Simulation summary

monoclinic Cu2HgSnTe3Se (Cm, no. 8), hole transport | HSE06 with spin–orbit coupling | maximum power factor per unit relaxation time (PF/τ) for Seebeck magnitudes ≥ 100 μV/K at 300 K 3.8 ×10¹⁰ W/(m K² s) | maximum power factor per unit relaxation time (PF/τ) for Seebeck magnitudes ≥ 100 μV/K at 600 K 18 ×10¹⁰ W/(m K² s)
trigonal barium tetrathiophosphate (P-3m1, no. 164), electron carriers | r2SCAN with spin–orbit coupling | highest power factor normalised by the relaxation time at 300 K 3.5 ×10¹⁰ W/(m K² s) | highest power factor normalised by the relaxation time at 600 K 9.6 ×10¹⁰ W/(m K² s) | highest power factor normalised by the relaxation time at 900 K 15 ×10¹⁰ W/(m K² s)
monoclinic Sr3Ca2Si2N6 (C2/c, no. 15), hole transport | r2SCAN with spin–orbit coupling | highest power factor normalised by the relaxation time at 300 K 6.8 ×10¹⁰ W/(m K² s) | highest power factor normalised by the relaxation time at 600 K 16 ×10¹⁰ W/(m K² s) | highest power factor normalised by the relaxation time at 900 K 20 ×10¹⁰ W/(m K² s)
orthorhombic AgInHfS4 (Imma, no. 74), electron carriers | r2SCAN with spin–orbit coupling (remark: The undoped crystal's own electrons and holes change the coefficient by 10 μV/K or more up to 10¹⁸ per cm³ at 900 K, and the second set's often at heavier doping and lower temperature too. Those values hang on the gap, and on giving electrons and holes the same relaxation time. r2SCAN usually makes a gap too narrow. HSE06 gives these bands a gap of 1.55 eV) | highest power factor normalised by the relaxation time at 300 K 5.3 ×10¹⁰ W/(m K² s) | highest power factor normalised by the relaxation time at 600 K 15 ×10¹⁰ W/(m K² s) | highest power factor normalised by the relaxation time at 900 K 27 ×10¹⁰ W/(m K² s)
orthorhombic BaMgS2 (Pmmn, no. 59), electron carriers | r2SCAN with spin–orbit coupling | maximum power factor per unit relaxation time (PF/τ) for Seebeck magnitudes ≥ 100 μV/K at 900 K 17 ×10¹⁰ W/(m K² s)
orthorhombic La3GaO6 (Cmc21, no. 36), electron carriers | r2SCAN with spin–orbit coupling | highest power factor normalised by the relaxation time at 300 K 3.0 ×10¹⁰ W/(m K² s) | highest power factor normalised by the relaxation time at 600 K 6.9 ×10¹⁰ W/(m K² s) | highest power factor normalised by the relaxation time at 900 K 9.6 ×10¹⁰ W/(m K² s)
monoclinic Cu2Al2Te3Se (C2, no. 5), electron carriers | r2SCAN with spin–orbit coupling | highest power factor normalised by the relaxation time at 300 K 10 ×10¹⁰ W/(m K² s) | highest power factor normalised by the relaxation time at 600 K 36 ×10¹⁰ W/(m K² s) | highest power factor normalised by the relaxation time at 900 K 65 ×10¹⁰ W/(m K² s)
K3Ta3O6(BO3)2 (P-62m), holes | r2SCAN with spin–orbit coupling (remark: The holes are so heavy that they may hop rather than move in bands, which the calculation assumes) | highest power factor normalised by the relaxation time at 300 K 15 ×10¹⁰ W/(m K² s) | highest power factor normalised by the relaxation time at 600 K 23 ×10¹⁰ W/(m K² s) | highest power factor normalised by the relaxation time at 900 K 29 ×10¹⁰ W/(m K² s)